First-principles data

Within DD-RSH-CAM, $\mathrm{Ga_{i}}$ in cubic gallium arsenide (remark: further charges may be stable) is found to have a zero-phonon line for electron capture in charge state +2 of 1.29 eV, a reorganization energy for electron capture by the q = +2 defect of 0.31 eV, a peak photon energy emitted if electron capture by the +2 charge state is radiative of 0.98 eV and a PL band width W(300 K) for electron capture by the +2 state of 0.30 eV.

Within r²SCAN, Ge on Y's site next to N on O's site in cubic Y2O3 [Ia-3] is found to have a lowest energy found at a separation of 4.0 Å relative to the nearest-neighbor pair (charge state 0) of 1.11 eV, a lowest energy found at a separation of 4.22 Å relative to the nearest-neighbor pair (charge state 0) of 1.03 eV, a lowest energy found at a separation of 4.47 Å relative to the nearest-neighbor pair (charge state 0) of 1.08 eV, a lowest energy found at a separation of 4.49 Å relative to the nearest-neighbor pair (charge state 0) of 1.08 eV, a lowest energy found at a separation of 4.5 Å relative to the nearest-neighbor pair (charge state 0) of 1.10 eV and a lowest energy found at a separation of 4.51 Å relative to the nearest-neighbor pair (charge state 0) of 1.06 eV.

Within HSE06, the (331) surface of PbF2 [Fm-3m] (ending in F over Pb, from the bulk band edges) is found to have an ionization potential (IP) of 7.23 eV.

Within r²SCAN, vacancy-assisted diffusion of substitutional Ca on Al sites in corundum aluminum oxide (charge state -4) (remark: 2 of the search's elastic bands or relaxations gave no result, which could hide a lower path; The guest and the vacancy have formal charges of one sign, so they may repel, and be kept together only by the definition) is found to have a migration energy barrier E$_m$ parallel to the (0 0 1) plane of 2.55 eV, a highest transition-state energy among solute hops of 2.55 eV and a 3D migration energy E$_m$ (upper bound) of 2.71 eV.

A random alloy of La1.75Gd0.25O3 [P-3m1] was studied in r²SCAN, where its mean La–O NN distance equals 2.53 Å and its mean Gd–O NN distance equals 2.46 Å.

A dilute Mg solute on Mo's site in MoB [I41/amd] was studied in r²SCAN (remark: with a chemical potential of -0.75 eV for the replaced atom), where its E$_{sol}$ relative to the pure solute element equals 0.37 eV.

a Tm$_2$OS$_2$(10-2) slab [P2$_1$/c] (outermost layer S, subsurface Tm, from the bulk band edges) was studied in r²SCAN (remark: 4f levels left out), where its electron affinity χ equals 2.79 eV.

an As$_2$S$_3$O$_{12}$(001) slab [P2$_1$/c] (outermost layer O, subsurface 2 O, from the bulk band edges) was studied in r2SCAN+rVV10, where its ionization potential (IP) equals 9.01 eV.